Simulation summary

Task: estimate the r2SCAN+rVV10 result for BaCdFSb (100) (P4/nmm, #129) (BaCdFSb-terminated, with BaCdFSb beneath).
Answer: tensile surface stress τ averaged over in-plane directions 0.0 N/m

Q: What does r2SCAN with HSE06 band edges give for Mg on Dy's site in DyMoO4Cl (C2/m) (in the growth that favours it most)?
A: The defect formation energy at the valence band maximum (q = +1) is 1.85 eV, the defect formation energy at the valence band maximum (q = 0) is 2.20 eV and the defect formation energy at the valence band maximum (q = -1) is 3.33 eV.

Task: estimate the HSE06 hybrid DFT result for a Mg<sub>Ac</sub> center in actinium chloride (AcCl<sub>3</sub>) (P6<sub>3</sub>/m, #176).
Answer: E(+/-) - E<sub>VBM</sub> 1.32 eV and E<sub>CBM</sub> - E(+/-) 5.06 eV

Q: What does r2SCAN meta-GGA give for the (010) surface of Ba5Nb2O10 (Cmc21) (ending in O over 2 Ba and O)?
A: The calculated energy gap at the surface is 2.79 eV.

Task: estimate the r2SCAN with HSE06 band edges result for a B<sub>N</sub> center in B<sub>5</sub>IMg<sub>8</sub>N<sub>10</sub> (Imma, #74) (Wyckoff 16j, x = 0.14, y = 0.12, z = 0.1) (remark: further charges may be stable).
Answer: E(4+/3+) - E<sub>VBM</sub> 0.46 eV, E<sub>CBM</sub> - E(4+/3+) 3.48 eV, E(3+/+) - E<sub>VBM</sub> 1.28 eV, E<sub>CBM</sub> - E(3+/+) 2.65 eV, E(+/0) - E<sub>VBM</sub> 1.90 eV and E<sub>CBM</sub> - E(+/0) 2.03 eV

Q: What does HSE06 hybrid DFT give for CaCu<sub>3</sub>O<sub>4</sub> (100) (Pm-3n, #223) (terminated by a half-occupied layer of CaCu<sub>2</sub>, with CuO<sub>4</sub> beneath, from the bulk band edges)?
A: The valence band maximum below the vacuum level is 3.68 eV.

Q: What does DD-RSH-CAM give for a Vac<sub>O</sub> center in AlB<sub>6</sub>O<sub>18</sub>ScSr<sub>6</sub> (R-3, #148) (site (0.01, 0.26, 0.19), multiplicity 18, Wyckoff letter f)?
A: The E(2+/0) - E<sub>VBM</sub> is 5.43 eV, the E<sub>CBM</sub> - E(2+/0) is 3.62 eV, the E(0/-) - E<sub>VBM</sub> is 7.70 eV, the E<sub>CBM</sub> - E(0/-) is 1.34 eV, the E(-/2-) - E<sub>VBM</sub> is 8.13 eV and the E<sub>CBM</sub> - E(-/2-) is 0.91 eV.

Q: What does r2SCAN meta-GGA give for a random substitutional alloy of V<sub>3</sub>Si<sub>0.25</sub>Ir<sub>0.75</sub> (Pm-3n, #223)?
A: The E<sub>f</sub> is -0.55 eV atom⁻¹.